Calculated properties

## Ti10Ga6C (P-31m), Ta substituting for Ti (site 1 of 3), 10% Ta
r2SCAN+SOC results
density of states within about 0.4 eV of the Fermi level: 0.778 states/eV per atom

## sodium metagallate (I4̄2d)
DFT-PBEsol results
onset of strong absorption (10 per μm): 3.909 eV
reflectance at 589 nm: 9.318 %
refractive index at 589 nm: 1.879
extinction coefficient at 589 nm: 0.000
refractive index at 193 nm: 1.597
extinction coefficient at 193 nm: 0.461

## VIr₆Rh (P4/mmm)
DFT (r2SCAN) results
lattice constant a: 3.820 Å
lattice constant c: 7.650 Å

## Sr₃Au₂Sn (101) surface (P4/mmm), 7.2 Å thick film
hybrid DFT (HSE06) results
density of states within about 0.2 eV of the Fermi level: 0.340 states/eV per atom

## CaLaAuSn (F4̄3m), Pb substitutional on Sn, substituted fraction x = 1/8
PBEsol+D3 results
remark: doubtful: it includes the strain energy of another functional's geometry
substitution energy: 0.2 eV

## Mg2Zn3Al2 (C2/m), (100) surface, 9.1 Å film
HSE12 results
computed band gap: 0.0 eV

## ordered NbW₀.₅Mo₀.₅C₂ (112̄0) surface (P3m1), 5.9 Å thick film
DFT (r2SCAN) results
density of states within about 0.2 eV of the Fermi level: 0.580 states/eV per atom

## Ta₂IrAl₃ (101̄0) surface (P6₃/mmc), 8.9 Å thick film
DFT-PBEsol results
density of states within about 0.2 eV of the Fermi level: 0.462 states/eV per atom

## PdNiF2 (R-3m), (11-20) surface, 4.3 Å film
DFT (r2SCAN) results
work function: 3.9 eV

## In₂BiTe (001) surface (Cmcm), 6.1 Å thick film
HSEsol+SOC results
computed band gap: 0.0 eV

## RbScTe₂ (112̄0) surface (R3̄m), 10.6 Å thick film
DFT-PBEsol results
surface energy: 0.4 J/m²

## GaAl₂As₃ (010) surface (Cmc2₁), 10.4 Å thick film
hybrid DFT (HSE06) results
computed smallest direct gap: 2.093 eV

## TiMo₂NbTe₈ (Pmm2)
mBEEF results
density of states within about 0.4 eV of the Fermi level: 0.583 states/eV per atom

## In4SnTe5 (I4/mmm), (100) surface, 8.8 Å film
hybrid DFT (HSE06) results
density of states within about 0.2 eV of the Fermi level: 0.336 states/eV per atom

## ordered Ta₀.₅Nb₀.₅As₀.₅P₀.₅ (P1), Mo substitutional on Nb (next to 2 As and 4 P), substituted fraction x = 1/12
hybrid DFT (HSE06) results
computed gap between filled and empty levels: 0.000 eV

## ZrTiSn, (001) film, about 8 Å thick (on the ordered crystal's own axes)
MS-B86bl results
magnetic moment: 0.4 μB per atom

## Pd2TeSe2S (P21), (100) surface, 6.1 Å film
DFT-PBEsol results
computed band gap: 0.7 eV

## Y2CoAg (P4/mmm), (110) surface, 4.7 Å film
DFT (r2SCAN) results
remark: doubtful
work function: 2.9 eV

## BaMnGa₃ (P4/mmm), Ge substitutional on Ga, substituted fraction x = 1/18
MACE-MPA-0 (machine-learned potential) results
substitution energy: 0.0 eV

## TiNb₂As (110) surface (I4̄), 14.4 Å thick film
DFT (r2SCAN) results
surface energy: 1.7 J/m²

## UMoC₂ (001) surface (Pnma), 16.5 Å thick film
hybrid DFT (HSE06) results
remark: doubtful: it includes the strain energy of another functional's geometry
surface energy: 3.3 J/m²

## Sc5ZrAu4 (P4/mmm), (110) surface, 9.4 Å film
DFT (r2SCAN) results
mean distance to the nearest neighbour: 2.833 Å
distance between the film's outermost nuclei: 7.465 Å
shortest distance between two atoms: 2.775 Å

## LiFeO₃ (R3̄), neutral vacancy on the Li sublattice, supercell size: 40 atoms
DFT-PBEsol results
remark: doubtful: the moment doesn't fit the electron count, so bands are partly filled on this k-mesh
computed widest gap near the Fermi level: 0.631 eV
computed gap between filled and empty levels: 0.000 eV

## Ti₃SnN (Cmcm), Mo substitutional on Ti (15-fold site), substituted fraction x = 1/18
DFT (r2SCAN) results
density of states within about 0.4 eV of the Fermi level: 0.609 states/eV per atom